bare W(110), reaction Ru(tmm)(CO)3 → C7H5O3Ru* + H* (by C-H scission; Ru(tmm)(CO)3 = tricarbonyl(trimethylenemethane)ruthenium) at a full inhibitor layer of ethanol (bound by EtOH → C2H5O* + ½ H2; 6.7 per nm²), 1.48 nm² cell / optB88-vdW//r2SCAN+rVV10 (remark: not checked against measurements; the inhibitors move aside, over an unknown barrier) / ΔE_r for forming the adsorbed products from the non-interacting reactants 1.65 eV
reaction Ru(C2H5)Cp(CO)2* → Ru(C2H4)Cp(CO)2* + H* on Ru(10-11) / rev-vdW-DF2 (remark: this method puts whole depositions too far uphill; a ligand is bound by another atom than usual) / energy of reaction with all species adsorbed separately -1.92 eV